DFT results

wurtzite aluminum nitride (#186), Ge–C defect pair (Ge_Al–C_N), charge -1, spin 1/2, about Cs symmetry, nucleus: Al with 4 N at 1.87 to 1.91 Å, 2.95 Å from the atom with the most spin, mean of 2 alike by r2SCAN on HSE06 geometries (remark: this charge is never the stable one) -> quadrupole coupling eQVzz/h of ²⁷Al -3.50 MHz, net spin on the atom (in its Voronoi cell) 0.028 electrons
alpha-aluminum oxide (#167), N–Mg defect pair (N_O–Mg_Al), charge -1, spin 1/2, about C1 symmetry, nucleus: Al with 5 O at 1.88 to 1.97 Å and 1 N at 1.96 Å, 1.96 Å from the atom with the most spin by HSE -> quadrupole coupling eQVzz/h of ²⁷Al -5.03 MHz, field-gradient asymmetry η 0.45, net spin on the atom (in its Voronoi cell) 0.001 electrons, net s spin on the atom (in its PAW sphere) -0.002 electrons, net p spin on the atom (in its PAW sphere) -0.002 electrons, net d spin on the atom (in its PAW sphere) 0.001 electrons